Computed values

C₆H₁₁NO (C2/c) by r2SCAN+rVV10 -> shortest H–N distance 1.03 Å, shortest C–H distance 1.09 Å, shortest C–O distance 1.25 Å